First-principles data

- cyclo[CCH2CHCHCHCHCHCH]* → cyclo[CCHCHCHCHCHCHCH]* + H* on Al-terminated θ-CuAl2(001): optB88-vdW//rev-vdW-DF2 (remark: the same calculation in rev-vdW-DF2 missed its lab check) energy barrier for the surface reaction from the adsorbed initial state 1.14 eV
- Mo(110) with its terrace covered by 0.9 Br per nm², etch step *MoBr + *Br → MoBr2(g) (the Mo is an adatom, and takes Br from the terrace), surface area of 1.12 nm² per cell: RPBE//r²SCAN+rVV10 (remark: not checked against measurements; the initial surface has a lower form; the open-shell product is less sure) reaction energy to the separated products 4.47 eV
- an isolated pair of neutral Sb and Ta atoms, lowest electronic state found, positive if the Ta end is positive: scalar-relativistic r²SCAN net electric dipole at a pair distance of 0.4 Å 0.59 D, net electric dipole at a pair distance of 0.45 Å 3.06 D, net electric dipole at a pair distance of 0.5 Å 1.66 D, net electric dipole at a pair distance of 0.6 Å 5.80 D, net electric dipole at a pair distance of 0.7 Å 5.47 D, net electric dipole at a pair distance of 0.8 Å 5.10 D
- zinc-blende BP (F-43m), N on P's site, neutral, 1e20 defects/cm³, 300 K, relaxation-time approximation: PBEsol (partly with r²SCAN force constants) + T-matrix and Boltzmann transport (remark: the same calculation in r2SCAN missed its lab check) 50% accumulation frequency of the lattice thermal conductivity 4.6 THz, phonon mean free path Λ corresponding to a normalized cumulative thermal conductivity of 50% 820 nm
- adlayer of Cp on Ru(0001), in-plane cell area 1.59 nm²: rev-vdW-DF2 electron work function at a surface coverage of 2.5 nm⁻² 3.75 eV, mean Bader charge per adsorbate at 2.5 per nm² -0.45 e, electron work function at a surface coverage of 3.1 nm⁻² 3.62 eV, mean Bader charge per adsorbate at 3.1 per nm² -0.48 e, electron work function at a surface coverage of 4.4 nm⁻² 4.04 eV, mean Bader charge per adsorbate at 4.4 per nm² -0.42 e
- bare Ir(111), C atom (bonded to H, 2 C and Co; one of 5 alike) of intact adsorbed CoCp2, coverage 0.98 per nm²: PBEsol ΔSCF on r²SCAN+rVV10 geometries (remark: not checked against measurements; partly dissociated, with a bond stretched by over 18%) EB(C 1s) + Φ(adsorbate-free surface) − EB(C 1s of C bonded to 4 H in gas-phase CH4) -1.06 eV
- amorphous InGaO_x (In/Ga = 1/2), In atom (bonded to 6 O; 3.71 Å from the defect) at interstitial H (charge -1; as a hydroxyl; nearest metals Ga at 2.4 Å, In at 2.5 Å, In at 2.8 Å, Ga at 2.9 Å and Ga at 3.0 Å): r2SCAN meta-GGA (remark: not checked against measurements; a learned potential made the glass; it may ionize in a larger cell; metals trap two of the electrons, and in HSE06 such forms are almost never as stable as charge +1; without the cell's charged background, about 0.2 eV higher per unit of positive charge; with the core hole its sign may differ) initial-state In 1s binding energy relative to the average for indium in the defect-free film -0.90 eV, defect-induced initial-state shift in the In 1s binding energy of the same atom -0.16 eV
- amorphous TiO2 with 4.1 OH/nm², reaction O-[C6H11]* + Ru(EtCp)2 → O-Ru(EtCp)* + [C6H11]EtCp (Ru(EtCp)2 = bis(ethylcyclopentadienyl)ruthenium) at a full inhibitor layer of 3-hexyne (bound by hexyne + H* → C6H11*; 2.7 per nm²), less one molecule per cell,, A = 1.46 nm² per cell: optB88-vdW//r²SCAN+rVV10 (remark: not checked against measurements; an unconfirmed saddle; one patch of a glass that a learned potential made) ΔETS (vs. separated reactants) 0.78 eV, activation barrier relative to the adsorbed state 2.16 eV
- NH2 adsorbed on bare θ-TaN(0001), ending in Ta, coverage 1.12 per nm², intact: rev-vdW-DF2 (remark: the surface is metastable, as it has a lower form; at best metastable, as a reacted form is lower in r2SCAN+rVV10) shortest bond length between an N atom of the adsorbate and an Ta atom of the surface 2.17 Å
- amorphous Ta2O5 with 4.7 OH/nm², reaction O-H* + Ru(C6H6)(chd) → O-Ru(chd)(C6H6·H)* (Ru(C6H6)(chd) = (benzene)(1,3-cyclohexadiene)ruthenium), A = 1.27 nm² per cell: HSE06-D3(BJ)//r²SCAN+rVV10 (remark: not checked against measurements; one patch of a glass that a learned potential made; the slab has a lower form) reaction energy before product desorption, relative to the separated reactants, with the surface annealed -0.64 eV
- polar orthorhombic (Pca21) HfO2 with Gd on 6.25% of the cation sites and compensating vacancies on 1.56% of the O sites, ε_biax = -3%, (001) film, one Hf30Gd2O63 SQS, monodomain, axes: 1 long, 3 along P (P = 0 in fluorite): DFT-LDA (remark: not checked against measurements) C11 474 GPa, C22 395 GPa, C33 437 GPa, C23 162 GPa, C13 166 GPa, C12 226 GPa
- zero-bias MIM junction of FE Hf0.5Zr0.5O2(001) (Pca2_1) with Mo(111) on both sides, 8 cation planes thick, ordered alloy, bcc Mo strained to fit the film, abrupt single-domain model, polarization counted from cubic fluorite, planes counted from the interface that the polarization points away from: r²SCAN+rVV10 (remark: not checked against measurements; the electrode is strained by up to 6.3%; an electrode reconstructed) mean cation Bader charge q_Bader in cation plane 7 2.67 e, mean cation Bader charge q_Bader in cation plane 8 2.31 e
- Si(110) slab with every first-layer Si singly terminated by H, C atom (in CHF2; bonded to H and 2 F, and to Si of the surface) of reacted CF2 (turned into CHF2 (with H from the slab, on Si)), coverage = 0.80/nm2: r²SCAN ΔSCF on r²SCAN+rVV10 geometries (remark: other products may be lower) C 1s XPS binding energy referred to the vacuum level of the surface before adsorption and calibrated to a single measured peak 292.90 eV
- glassy InGaZnO4, O atom (bonded to 1 Ga and 2 Zn; 3.40 Å from the defect) at an O vacancy holding one H (charge +1; as H on metal; the missing O was bonded to 1 Ga and 2 Zn; nearest metals Zn at 1.8 Å, Zn at 2.6 Å, Ga at 3.5 Å, Zn at 3.6 Å and Zn at 3.6 Å): LAK on r²SCAN geometries (remark: such values missed their lab check; a learned potential made the glass; includes a lasting rearrangement of the glass) NQCC C_Q for ¹⁷O 4.04 MHz
- D022 niobium trialuminide, D0_22 structure, (101) single crystal, in-plane transport perpendicular to [010], fully diffuse surface scattering (p = 0): r²SCAN + a Boltzmann size-effect model (remark: not checked against measurements; its bulk resistivity comes from a calculation that missed its lab check) 295 K resistivity of a square nanowire, 5 nm × 5 nm cross-section 158 μΩ-cm, 295 K resistivity of a square nanowire, 10 nm × 10 nm cross-section 94.3 μΩ-cm, 295 K resistivity of a square nanowire, 20 nm × 20 nm cross-section 60.1 μΩ-cm
- monoclinic zirconium dioxide, Zr-site K, using elemental reference phases for the atomic chemical potentials: r²SCAN with HSE06 band edges (remark: not checked against measurements) E_form (EF at midgap) 9.28 eV, stable charge state q at midgap EF -3 e
- near-interface trivalent silicon (two N back bonds, one O back bond), Si2N2O on Si(001), 3.5 Å into the amorphous Si2N2O from interface 1, total charge 0, reaction: Si• + HF → Si-F + H: LC-ωPBE + transition-state theory with a kT/h prefactor (remark: one path at one site in one model; the released atom ends up bonded, not free; an end point may not be fully relaxed; not checked against measurements) log10 of the zero-point-energy-corrected forward reaction frequency in Hz (s⁻¹) at 125 °C 2.5, log10 of the zero-point-energy-corrected forward reaction frequency in Hz (s⁻¹) at 400 °C 7.0, log10 of the backward rate constant in s⁻¹, including ZPE correction, at 125 °C -5.2, log10 of the backward rate constant in s⁻¹, including ZPE correction, at 400 °C 2.4
- isolated neutral Ar–Sn diatomic system, lowest state found, positive when the dipole vector (− to +) points toward Sn: scalar-relativistic r²SCAN net electric dipole at a pair distance of 0.6 Å -2.52 D, net electric dipole at a pair distance of 0.7 Å -2.02 D, net electric dipole at a pair distance of 0.8 Å -1.70 D, net electric dipole at a pair distance of 0.9 Å -2.17 D, net electric dipole at a pair distance of 1 Å -2.98 D, net electric dipole at a pair distance of 1.1 Å -3.80 D
- wurtzite AlN with B on 8.33% of the cation sites, with the dopants confined to every second basal plane, stress-free, Al44B4N48 cell, lowest unconstrained path found for polarization reversal in 48 formula units: HSE06 on r²SCAN+rVV10 geometries (remark: not checked against measurements) ferroelectric switching barrier 82.2 meV per formula unit
- interstitial O in amorphous In-Ga-Zn oxide (In:Ga:Zn = 1:2:1), at a site where it rests at charge 0 as a peroxide ion, with O bonded to In at 2.14 Å, In at 2.20 Å, and O bonded to Zn at 2.01 Å, Zn at 2.21 Å, In at 2.25 Å, Fermi level at the conduction band minimum, against ½O2: DD-PBE0 (remark: a learned potential made the glass; not checked against measurements, and a related check on crystals missed; a single hole may be bound too weakly; one site in one model) formation energy of the defect in the -1 charge state 0.01 eV
- Ti3P-type Nb3Si (P42/n): rev-vdW-DF2 shortest Nb-Nb interatomic distance 2.618 Å, minimum Nb-Si distance 2.579 Å
- magnesia (Fm-3m, cubic), Mg-site Y, using elemental reference phases for the atomic chemical potentials: rev-vdW-DF2 with HSE06 band edges (remark: not checked against measurements) E_form (EF at midgap) -0.30 eV, stable charge state q at midgap EF 1 e
- (CH3)2NNH2* → N(CH3)2* + NH2* on Rh(111) precovered with 6.0 N atoms/nm², in-plane cell area 1.01 nm²: RPBE//rev-vdW-DF2 (remark: the layer has a lower arrangement that the search missed; the layer rearranges into a higher form than its reference, and a lower one may exist) energy barrier for the surface reaction from the adsorbed initial state 0.83 eV, ETS − E(separately adsorbed products) 1.07 eV, transition-state destabilization relative to the clean surface, both energies referenced to the gas (positive = less stable) 0.49 eV
- amorphous Si3N4 film surface with NH2 and NH site densities of 4.3 and 4.3 nm⁻², respectively, reaction N-H* + SiMe3Cl → N-SiMe3* + HCl (SiMe3Cl = chlorotrimethylsilane), A = 1.16 nm² per cell: optB88-vdW//r²SCAN+rVV10 (remark: not checked against measurements; its edge-sharing tetrahedra may be unusually reactive; one patch of a glass that a learned potential made; the adsorbed by-product has given its proton to another atom; the slab has a lower form) E(adsorbed products) − E(separated reactants) -0.76 eV, gaseous product desorption energy 0.77 eV